Calculated properties

Q: What does G0W0@ωB97X-D3(BJ)//ωB97X-D3(BJ) give for gaseous BCl2(acac) (name: (acetylacetonato)dichloroborane) (remark: not checked against measurements)?
A: The negative of the energy of occupied level 16 relative to vacuum, counted from the highest, degenerate levels grouped is 20.6 eV, the negative of the energy of occupied level 17 relative to vacuum, counted from the highest, degenerate levels grouped is 20.8 eV, the negative of the energy of occupied level 18 relative to vacuum, counted from the highest, degenerate levels grouped is 23.9 eV, the negative of the energy of occupied level 19 relative to vacuum, counted from the highest, degenerate levels grouped is 24.0 eV, the negative of the energy of occupied level 20 relative to vacuum, counted from the highest, degenerate levels grouped is 24.7 eV and the negative of the energy of occupied level 21 relative to vacuum, counted from the highest, degenerate levels grouped is 25.2 eV.